DFT results

compound	space group	system	functional	remark	net magnetic moment of the simulation cell (spin only) [μ_B]	largest local magnetic moment (spin contribution) [μ_B]
Ga₂Al₂As₃Sb	Cm	neutral V_Ga defect (site 1 of 4), 48 atoms/cell	r²SCAN	doubtful: the moment doesn't fit the electron count, so bands are partly filled on this k-mesh	2.114	0.321
hexagonal gallium phosphide	-	Ni_Ga defect, 1 of 18 replaced	PBEsol	doubtful	0.250	0.090